First-principles data

When P21/c HfO2 co-doped with 6.25% La and 6.25% Al on the cation sublattice, charge-compensated by vacancies on 3.12% of O sites (stress-free, one quasi-random Hf28La2Al2O62 cell) is calculated with r2SCAN (remark: linear only in small fields), the ⟨ε^S⟩, static relative permittivity is 20.1, the smallest eigenvalue of the static εr tensor at zero strain change is 17.1, the ε2^S (static, ε1^S ≤ ε2^S ≤ ε3^S, principal values) is 19.3 and the ε_max^S (static, largest principal value) is 24.0.

When an antimony-for-silicon substitution in NiSi in Pnma is calculated with RPBE + defect scattering theory (remark: not checked against measurements), the direction-averaged residual resistivity per atomic percent in the dilute limit is 2.38 μΩ cm per at.%.

We ran HSE06 on Zn/Nb co-substituted wurtzite GaN with cation-site fractions of 4.17% Zn and 2.08% Nb (stress-free, one quasi-random Ga45Zn2NbN48 cell) (remark: not checked against measurements) and found that its c-axis longitudinal acoustic velocity with piezoelectric stiffening is 7.98 km/s.

We ran harmonic transition-state theory on optB88-vdW//rev-vdW-DF2 on ligand dissociation (Al(CH3CH(CH2)CH3)3Cl* → Al(CH3CH(CH2)CH3)2Cl* + CH3CH(CH2)CH3*) on the Al/Ni termination of NiAl(110) (remark: the same calculation in rev-vdW-DF2 missed its lab check on barriers; only an estimate, as no saddle converged) and found that its decadic logarithm of the forward rate coefficient in s⁻¹ at 200 °C is 7.8, its decadic logarithm of the forward rate coefficient in s⁻¹ at 300 °C is 8.7, its decadic logarithm of the forward rate coefficient in s⁻¹ at 400 °C is 9.3 and its log10 kb (s⁻¹ per site, unit coverages) at 300 °C is 4.0.

We ran optB88-vdW//rev-vdW-DF2 on the reaction Al(acac)(CH3)* → Al(CH3)* + acac* on Al-terminated θ-CuAl2(001) (acac: acetylacetonate) (remark: this method puts whole depositions too far uphill; the surface itself rearranges) and found that its ΔrE for separately adsorbed species is 0.62 eV.

We ran PBEsol + non-self-consistent spin-orbit coupling on rescaled r2SCAN geometries on a freestanding 0.59-nm-thick (001)-oriented thin film of NbAs in I41md (4 atomic layers, unlike faces with the top one Nb-terminated, with 8.3 N atoms/nm² adsorbed in an ordered layer on the top face, 300 K, current along the more conductive in-plane <100> axis) (remark: not checked against measurements) and found that its ballistic-limit G/W is 5.99 G₀/nm, its area-specific ballistic conductance G_bal/A is 0.794 ×10¹⁵ S/m², its ratio of ballistic conductance per cross-sectional area to that of the bulk is 17.1 and its electrical conductivity normalized to the bulk value for the same constant relaxation time is 13.9.

We ran LAK on r2SCAN geometries on a Ga atom (bonded to 5 O; 2.93 Å from the defect) at interstitial H (charge -1; as a hydroxyl; nearest metals Zn at 2.6 Å, Ga at 2.6 Å, In at 2.8 Å, Ga at 2.9 Å and Zn at 3.3 Å) in amorphous phase of In-Ga-Zn-O with 3:2:1 cation stoichiometry (remark: such values missed their lab check; a learned potential made the glass; metals trap two of the electrons, and in HSE06 such forms are almost never as stable as charge +1; includes a lasting rearrangement of the glass) and found that its ⁷¹Ga quadrupolar coupling constant C_Q is 24.2 MHz.

We ran ωB97X-D3(BJ) on gaseous BCl(OtBu) (name: (tert-butoxo)chloroboron) and found that its Hirshfeld charge on B is 0.11 e, its Hirshfeld charge on Cl is -0.10 e, its Hirshfeld partial charge of the tert-butoxo ligand is -0.01 e, its B Hirshfeld spin population is 0.71, its Cl Hirshfeld spin population is 0.14 and its Hirshfeld spin population on the tert-butoxide ligand is 0.15.

We ran LAK on r2SCAN geometries on a Zn atom (bonded to 4 O; 3.42 Å from the defect) at an O vacancy (charge 0; the missing O was bonded to 1 In, 1 Ga and 1 Zn; nearest metals Ga at 1.4 Å, Zn at 2.0 Å, In at 2.0 Å, In at 3.3 Å and Zn at 3.4 Å) in amorphous phase of In-Ga-Zn-O with 2:3:1 cation stoichiometry (remark: such values missed their lab check; a learned potential made the glass) and found that its QCC C_Q for Zn-67 is 26.6 MHz.

When the aqueous reaction B(NH2)2(NHB(OH)2) + H3PO4 → B(NH2)3 + P(O)(OH)2(OB(OH)2) (undissociated molecules at 1 mol/L in pure water, no explicit solvent) is calculated with PBE0-D3(BJ)/SMD//B3LYP-D4 (remark: checked against only a few measurements), the reaction Gibbs energy ΔrG at 25 °C is -16.7 kJ mol⁻¹.

We ran r2SCAN+rVV10 on a freestanding ZrO2 membrane with (010) faces and 3 cation layers, derived from the polar oIII polymorph (Pca2_1) (polar axis c, bare) (remark: this method missed its lab check; it may have no barrier to the lower form; only metastable) and found that its Δd_1,2/d_bulk (cation layers counted from the higher-vacuum-level face) is -1.6 % and its Δd_2,3/d_bulk (cation layers counted from the higher-vacuum-level face) is -1.6 %.

We ran r2SCAN+rVV10 on an isolated slab of 8 cation layers cleaved from bulk Fm-3m fluorite CeO2 parallel to (110) (with 4 HF taken up on each face per 42 Å² cell) (remark: not checked against measurements; sensitive to the arrangement of H; the k-mesh can miss a band edge) and found that its ionization energy averaged over both surfaces is 7.67 eV, its mean of the top- and bottom-surface EAs is 5.50 eV and its computed band gap (counting any surface states) is 2.16 eV.

We ran RPBE on r2SCAN+rVV10 geometries on one platinum atom on an unsupported 1T-phase PtSe2 monolayer with one selenium vacancy on the upper side (remark: the same calculation in r2SCAN+rVV10 missed its lab check) and found that its binding energy at the global-minimum site with respect to the free atom, positive if bound is 4.66 eV, its transition-state energy for penetration relative to the free atom is -1.75 eV, its energy of the lowest-energy site referenced to the adatom on the pristine sheet is -2.08 eV and its energy difference between the penetration transition state and an adatom on the pristine sheet, positive if the transition state is higher is 0.83 eV.

When Si2H6 adsorbed on bare (100)-oriented Si surface reconstructed into a p(2×2) pattern of tilted dimers (1.18 nm² cell, gas at 10 Pa) is calculated with transition-state theory on optB88-vdW//r2SCAN+rVV10 (remark: not checked against measurements), the log10 θeq of the intact molecule at 250 °C, neglecting reactions is -5.7.

When SiH4 adsorbed on bare Ge(100), with buckled dimers (p(2×2)) (1.28 nm² cell, gas at 10 Pa) is calculated with transition-state theory on rev-vdW-DF2//r2SCAN+rVV10 (remark: this method missed its lab check on desorption), the log10 θeq of the intact molecule at 250 °C, neglecting reactions is -7.9.

When H2SO4-mediated Ta–O bond scission in the Ta2O5 model cluster TaO(OH)2-OTaO(OH)2 in water (3 further explicit waters, etchant at 1 mol/L, its parts already together, an alternative to the lowest path found, a path on which the metal first binds the new group) is calculated with ωB97M-V/SMD//B3LYP-D4 (remark: this method missed its lab check; rough, as a constrained structure stands in for a saddle; the metal has fewer neighbors than in many solids, so may react far more easily than its film; the metal may hold too few waters; ωB97M-V's barriers on metals are below measured ones; forms with a further bridge, which can be much lower, were left out), the Gibbs free energy barrier at 25 °C (largest rise from the reactants or any preceding minimum) is 67.5 kJ mol⁻¹.

We ran HSE06 (partly with r2SCAN force constants) + T-matrix and Boltzmann transport on a silicon-for-indium substitution in c-In2O3 (S6-symmetric In site, charge +1, no free-carrier scattering, 1e20 defects/cm³) (remark: the same calculation in r2SCAN missed its lab check on dopants that give free carriers; the defect's scattering is probably a little low) and found that its average defect scattering rate of 0.5 THz phonons from the force-constant difference alone is 0.0058 ns⁻¹, its average defect scattering rate of 1 THz phonons from the force-constant difference alone is 0.096 ns⁻¹, its average defect scattering rate of 1.5 THz phonons from the force-constant difference alone is 0.59 ns⁻¹, its average defect scattering rate of 2 THz phonons from the force-constant difference alone is 2.4 ns⁻¹, its average defect scattering rate of 3 THz phonons from the force-constant difference alone is 25 ns⁻¹ and its average defect scattering rate of 4 THz phonons from the force-constant difference alone is 53 ns⁻¹.

We ran r2SCAN+rVV10 on interstitial Cl in cristobalite-like GeSe2 in I-42d and found that its minimum Cl–Ge interatomic distance in charge state +1 is 2.23 Å and its minimum Cl–Ge interatomic distance in charge state -1 is 2.34 Å.

We ran CCSD(T) with measured sublimation enthalpies on the reaction Ru(C2H5)Cp(CO)2(g) → Ru(s) + 3/2 C2H4(g) + 2 C2H2(g) + 2 CO(g) and found that its ΔH(298 K) of reaction is 5.55 eV.

When an O atom (bonded to 3 In and 1 Zn; 1.88 Å from the defect) at an O vacancy (charge +2; the missing O was bonded to 2 In, 1 Ga and 1 Zn; nearest metals Zn at 1.9 Å, In at 2.3 Å, In at 2.5 Å, Ga at 2.5 Å and Ga at 3.6 Å) in amorphous phase of In-Ga-Zn-O with 10:1:1 cation stoichiometry is calculated with LAK on r2SCAN geometries (remark: such values missed their lab check; a learned potential made the glass), the ¹⁷O quadrupole coupling constant (C_Q) is -3.00 MHz.

We ran r2SCAN with HSE06 band edges on interstitial boron in zinc blende AlP (remark: a lower state may be missing; such peaks were too low in GaN) and found that its PL peak position for radiative electron capture by the +2 charge state is 0.92 eV.

We ran r2SCAN+rVV10 on Si0.5Ge0.5(100)-(2×1), with one H on each dimer atom, after replacing 1.6 H per nm² by Cl (1.23 nm² cell) (remark: one random arrangement of the alloy; this method missed its lab check on level shifts) and found that its highest occupied state of the slab relative to the vacuum level is -5.40 eV and its LUMO energy of the slab with respect to the vacuum level is -3.96 eV.

We ran r2SCAN+rVV10 on one He atom in OSG network (SiCOH) of composition Si32C16O48H32 whose bridging units are 25% CH2 (at one cell's lowest site, centred 2.35 Å from the nearest atom of the undisturbed glass, closest contact He to H 2.42 Å, at rest) (remark: the glass is a bond-switching model) and found that its ω_harm of the guest (highest mode, fixed host) is 180 cm⁻¹, its harmonic vibrational frequency of the guest's 2nd highest mode with the glass atoms frozen is 110 cm⁻¹ and its 3rd highest harmonic vibrational wavenumber of the guest in the rigid glass is 80 cm⁻¹.

When O-vacancy defect near the interface of an amorphous SiO2 film on amorphous InGaZnO4 (3.1 Å into the amorphous InGaZnO4 from interface 2, total charge +2, reaction: H in the O vacancy + H on a nearby anion → the vacancy + H2) is calculated with HISS (remark: one path at one site in one model; the H2 is bound to the site; the end is hardly a minimum; not checked against measurements), the reverse barrier is 0.02 eV.